Calculated properties

[rev-vdW-DF2] reaction IrCp(CO)2* → IrCp(CO)* + CO* on Al/Ir-terminated IrAl(110) (remark: this method puts whole depositions too far uphill): reaction energy (each species adsorbed separately) = -0.61 eV
[transition-state theory on RPBE//r2SCAN+rVV10] Si(100)-(2×1), with one H on each dimer atom, etch step Cl2(g) → Cl (on a further Si) + Cl (on the site's own Si and its neighbour Si), with the surface's Si-Si parted (the first reaction of Cl2 near the Si-H end group's bond of (*Si)2(*SiH)SiH), 1.18 nm² cell (remark: r2SCAN+rVV10 missed its lab check on barriers; another bond may react more easily): log10 of the rate of crossing the barrier in s⁻¹ (from the gas at 1 Torr, per free site, 25 °C) = -6.4, log10 of the rate of crossing the barrier in s⁻¹ (from the gas at 1 Torr, per free site, 250 °C) = -2.4, log10 of the rate of crossing the barrier in s⁻¹ (from the gas at 1 Torr, per free site, 600 °C) = -0.1
[r2SCAN+rVV10//rev-vdW-DF2] Mo(CH₃) adsorbate on Mo(321) (remark: the same calculation in rev-vdW-DF2 missed its lab check; some starts fell apart, so it may be short-lived): formation energy (against Mo(s), CH4(g) and H2(g)) = 0.26 eV
[r2SCAN+rVV10] single Cr adatom on a free-standing pristine 1H-MoS₂ monolayer, adatom binding site, substrate supercell of 81 atoms: highest filled level relative to the vacuum (on the atom's side) = -4.38 eV, lowest empty level relative to the vacuum (on the atom's side) = -4.21 eV
[r2SCAN-D4//ωB97X-D3(BJ)] dissociative ionization of gaseous SO₂Br into SO₂ + Br⁺ + 2 e⁻ by electron impact (remark: not checked against measurements): thermochemical threshold energy at 0 K = 12.28 eV
[PBE0-D3(BJ)/SMD//B3LYP-D4] Si–Cl bond scission by OH⁻(aq) in the SiH₂(SiH₃)–Cl cluster representing a halogen-etched Si surface, microsolvated by 3 additional H2O, c(etchant) = 1 mol/L, direct path without an adduct (remark: this method missed its lab check): Gibbs energy of the reactant complex relative to the separated reactants (25 °C) = 31.3 kJ/mol, Gibbs energy of the product complex relative to the separated reactants (25 °C) = -81.1 kJ/mol
[r2SCAN] interstitial H in amorphous In-Ga-Zn oxide (In:Ga:Zn = 4:2:3), charge -1, with H bonded to Zn at 1.60 Å, Ga at 1.77 Å, and 2.51 Å from the nearest O (remark: a learned potential made the glass; this method's wavenumbers just missed their lab check): highest harmonic wavenumber of H = 1732 cm-1, Bader charge of H = -0.43 e
[transition-state theory on optB88-vdW//r2SCAN+rVV10] bare Ru(0001), reaction MoOF4 → MoF4* + O*, 1.01 nm² cell, gas at 10 Pa (remark: r2SCAN+rVV10 missed its lab check on sticking probabilities; a lower path may exist; a structure isn't fully relaxed; an unconfirmed saddle; the adsorbed molecule has a nearly broken bond; with estimated vibrations): log10 of the rate constant of the reaction from the adsorbed state in s⁻¹ (250 °C) = 9.1
[RPBE + transition-state theory with r2SCAN vibrations] the Al vacancy on Al-terminated CsCl-type ScAl(100), ideal cut, lowest-energy termination (remark: the same calculation in r2SCAN missed its lab check on pure metals' adatoms): log10 of the defect's own diffusion coefficient in cm²/s at 300 °C = -11.2, log10 of the surface mass-transport diffusivity δD in cm³/s at 100 °C (stoichiometric crystal) = -27.9, log10 of the surface mass-transport diffusivity δD in cm³/s at 300 °C (stoichiometric crystal) = -21.3, log10 of the surface mass-transport diffusivity δD in cm³/s at 400 °C (stoichiometric crystal) = -19.5
[ωB97M(2)//PBE0-D3(BJ)] gas-phase reaction In(OtBu)3 + NH3 → In(NH2)(OtBu)2 + tBuOH (remark: not checked against measurements; the saddle lies below the separated products; the reactants first form a complex; the barrier from the reactants' complex may be much higher): activation enthalpy at 298 K (one step, from separated reactants) = -33.9 kJ/mol
[B2GP-PLYP-D3(BJ)//ωB97X-D3(BJ)] gas-phase dissociation TeMe(SH) → TeMe + SH (remark: not checked against measurements): bond dissociation energy at 0 K = 2.16 eV
[r2SCAN] amorphous InGaZnO4 (cooled at 270 K/ps), In atom (bonded to 5 O; 2.72 Å from the defect) at interstitial H (charge -1; as a hydroxyl; nearest metals Ga at 2.5 Å, Ga at 2.6 Å, Zn at 2.6 Å, In at 2.7 Å and Ga at 2.8 Å) (remark: such values missed their lab check, which had only other elements; a learned potential made the glass; it may ionize in a larger cell; metals trap two of the electrons, and in HSE06 such forms are almost never as stable as charge +1; includes a lasting rearrangement of the glass): quadrupole coupling C_Q of ¹¹⁵In = -180 MHz, field-gradient asymmetry η = 0.59
[HSE06 on r2SCAN geometries] amorphous multicomponent oxide with In, Ga and Zn cations in a mole ratio of 1:4:1, O atom (bonded to 3 Ga; 1.72 Å from the defect) at interstitial H (charge -1; as a hydroxyl; nearest metals Ga at 2.4 Å, Ga at 2.4 Å, Ga at 2.4 Å, Ga at 2.5 Å and Ga at 2.8 Å) (remark: such values missed their lab check; a learned potential made the glass; it may ionize in a larger cell; metals trap two of the electrons, and in HSE06 such forms are almost never as stable as charge +1): quadrupole coupling C_Q of ¹⁷O = 4.39 MHz
[r2SCAN] baddeleyite-type hafnium oxide, Mnᵢ center: Bader charge of the Mn atom (defect charge +4) = 1.86 e, Bader charge of the Mn atom (defect charge +3) = 1.66 e, Bader charge of the Mn atom (defect charge +2) = 1.29 e, Bader charge of the Mn atom (defect charge 0) = 0.70 e, Bader charge of the Mn atom (defect charge -1) = 0.43 e, Bader charge of the Mn atom (defect charge -2) = 0.15 e
[ωB97X-D3(BJ)] gaseous BH(OiPr), name: hydrido(isopropoxo)boron: B-H distance (center to ligand) = 1.206 Å, B-O distance = 1.325 Å, H-B-O angle = 122 degrees
[r2SCAN] wurtzite gallium nitride (space group P6₃mc, #186), Wᵢ center, most stable configuration of each charge state (remark: not checked against measurements): relaxation volume (charge +3, Fermi level at the valence band top) = 22.2 Å³, relaxation volume (charge +3, Fermi level at the conduction band bottom) = 39.3 Å³, slope of the formation energy with tensile biaxial strain in the (001) plane (charge +3, Fermi level at the valence band top) = -514 meV/%, slope of the formation energy with tensile strain under uniaxial stress along [100] (charge +3, Fermi level at the valence band top, minimum over orientations) = -188 meV/%, slope of the formation energy with tensile strain under uniaxial stress along [100] (charge +3, Fermi level at the valence band top, maximum over orientations) = -166 meV/%
[HSE06 on r2SCAN geometries] cubic carbon (C) (space group Fd-3m, #227), struck C lattice atom, primary knock-on atom with 4 bonds to C, given 46.9 eV of kinetic energy along [0.69 1 -0.38], 54° from head-on with a bonded neighbor, aimed 0.8 Å wide of the C atom 4.3 Å ahead, one 184-atom simulation at 0 K (remark: not checked against measurements): potential energy over the perfect crystal's (at the trajectory's highest frame) = 38.56 eV
[r2SCAN on r2SCAN+rVV10 geometries] amorphous SiO₂ surface with OH at an areal density of 4.1 nm⁻², Si atom (in a molecule with no bond to the surface; bonded to C and 3 Cl) of intact adsorbed Si(nPr)Cl3, surface coverage 0.69 nm⁻² (remark: one small patch, and a learned potential made the glass; the surface is metastable, as it has a lower form): Bader charge of Si (ground state) = 2.83 e, Bader charge of Si (with the core hole, counting its charge) = 2.08 e, adsorbate's gain of Bader electrons with the core hole (which overstates the charge transfer) = 0.06
[HSE06 on r2SCAN+rVV10 geometries] tetragonal (P42/nmc) ZrO2 with Ge on 6.25% of the cation sites, with the dopants filling adjacent cation planes in turn, normal to the polar phase's c axis, stress-free, Zr30Ge2O64 cell (remark: not checked against measurements): theoretical band gap (counting any defect levels) = 5.8 eV
[RPBE on r2SCAN geometries] Ru_i in amorphous Ta₅₀N₃₂O₁₈, starting positions at the largest voids, after relaxation, mean over sites (remark: not checked against measurements; a learned potential made the glass; the glass settled further at some sites): solution energy (against bulk Ru) = 0.80 eV
[r2SCAN+rVV10] wurtzite GaN with Li on 2.08% of the cation sites and Ti on 4.17% of the cation sites, stress-free, one quasi-random Ga45Ti2LiN48 cell (remark: not checked against measurements): electromechanical coupling kt² = 1.8 %
[transition-state theory on optB88-vdW//r2SCAN+rVV10] bare TiN(100), reaction Hacac → C5H7O2* + H* (by C-H scission, with the H going to the surface's N; Hacac = acetylacetone (enol)), 1.16 nm² cell, gas at 10 Pa (remark: r2SCAN+rVV10 missed its lab check on sticking probabilities; with estimated vibrations): log10 of the rate constant of the reaction from the adsorbed state in s⁻¹ (250 °C) = 1.6
[r2SCAN+rVV10] antipolar Pbca-Hf₀.₅Zr₀.₅O₂ with 6.25% of the host cations replaced by calcium and 6.25% by tungsten, 0 GPa, Hf₁₄Zr₁₄Ca₂W₂O₆₄ quasirandom supercell, single configuration: volume per cation site = 33.36 Å³
[HSE06 on r2SCAN+rVV10 geometries] freestanding (111)-oriented monoclinic Hf₀.₅Zr₀.₅O₂ (P21/c) thin film with a thickness of 3 cation layers, Hf and Zr ordered in alternating planes, 4 × (O → 2 F) per face per 49 Å² surface cell (remark: this method missed its lab check; the k-mesh can miss a band edge): ionisation energy (from the bulk band edge, mean of both faces) = 10.82 eV
[RPBE on r2SCAN geometries] cubic zirconium nitride (ZrN) (space group Fm-3m, #225), vacant N site at the coherent twin boundary whose (111) twinning plane passes through the cation sites (remark: not checked against measurements; the reference site may not be converged): segregation energy (on the site nearest the fault plane, negative if bound) = -0.007 eV
[r2SCAN ΔSCF on r2SCAN+rVV10 geometries] AlN(0001) with 0.75 ML NH₂ and 0.25 ML NH₃ together capping every top Al atom, Si atom (in Cl5Si2; bonded to 2 Cl and Si, and to N of the surface) of reacted Si2Cl6 (split into Cl5H2NSi2 (with NH2 from the slab, with no bond to the surface) and Cl (on Al)), surface coverage 1.00 nm⁻² (remark: not checked against measurements; the slab has an unscreened polarization field; other products may be lower): core-level Si 2p3/2 binding-energy shift (relative to Si bonded to 3 Cl and Si in gaseous Si2Cl6) = -2.42 eV, initial-state part of the Si 2p3/2 shift (relative to Si bonded to 3 Cl and Si in gaseous Si2Cl6) = -1.69 eV, final-state (screening) part of the Si 2p3/2 shift (relative to Si bonded to 3 Cl and Si in gaseous Si2Cl6) = -0.73 eV
[harmonic transition-state theory on rev-vdW-DF2] reaction AlH(Cp)* → AlH* + (Cp)* on Al-terminated RuAl(100) (remark: this method missed its lab check on barriers; DFT didn't follow the whole path): log10 of the forward rate constant in s⁻¹ (200 °C) = 9.3, log10 of the forward rate constant in s⁻¹ (300 °C) = 9.9, log10 of the forward rate constant in s⁻¹ (400 °C) = 10.3, log10 of the backward rate constant in s⁻¹ (300 °C, per site at unit coverages) = 8.0
[r2SCAN] amorphous Ga-Zn oxide (Ga:Zn = 1:2), H atom (of a hydroxyl; nearest O at 0.980 and 1.97 Å; its O has Zn at 1.97 Å (which has 4 O), Zn at 2.01 Å (5 O), Zn at 2.05 Å (4 O)) at interstitial H (charge +1; as a hydroxyl; nearest metals Zn at 2.3 Å, Zn at 2.4 Å, Ga at 2.5 Å, Zn at 2.5 Å and Zn at 2.6 Å) (remark: such values missed their lab check, which had only other elements; a learned potential made the glass): quadrupole coupling C_Q of ²H = 0.248 MHz, field-gradient asymmetry η = 0.05
[r2SCAN+rVV10] an α-In2Se3-type monolayer of Ga2S3, at +4% biaxial strain, relaxed from a polar start, fourfold metal below and sixfold above (remark: not checked against measurements): valence band maximum relative to the vacuum above (at 0.40 of the way from Γ to M) = -7.361 eV, conduction band minimum relative to the vacuum above (at Γ) = -5.514 eV
[r2SCAN + harmonic transition-state theory] a Si dangling bond (backed by three Si) near the interface of HfO2/SiO2 on Si(001), 0.6 Å into the Si from interface 4, the lower (001) face of Si against SiO2, total charge 0, reaction: Si• + NH3 → Si-NH2 + H (remark: one path at one site in one model; the released atom ends up bonded, not free; the bonds that change differ from those named; only H's modes are counted; no tunnelling; not checked against measurements): kinetic isotope effect on the forward rate, hydrogen over deuterium (at 125 °C) = 7.2, kinetic isotope effect on the forward rate, hydrogen over deuterium (at 400 °C) = 3.1
[HSE06 on r2SCAN+rVV10 geometries] monoclinic (P21/c) ZrO2, clamped to the polar phase's (011) plane at -2% biaxial strain, in its own lowest orientation (remark: not checked against measurements): theoretical band gap = 5.5 eV
[r2SCAN] amorphous multicomponent oxide with In, Ga and Zn cations in a mole ratio of 2:1:1, O atom (bonded to 3 In and 1 Zn; 3.95 Å from the defect) at interstitial H (charge -1; as H on metal; nearest metals Zn at 1.7 Å, Zn at 1.7 Å, In at 2.5 Å, Ga at 3.0 Å and Zn at 3.2 Å) (remark: not checked against measurements; a learned potential made the glass; usually not the lowest form at this charge; without the cell's charged background, about 0.2 eV higher per unit of positive charge; with the core hole its sign may differ): initial-state O 1s binding-energy shift (relative to its element's mean in the defect-free film) = 0.29 eV, initial-state O 1s binding-energy shift (relative to the same atom without the defect) = 0.02 eV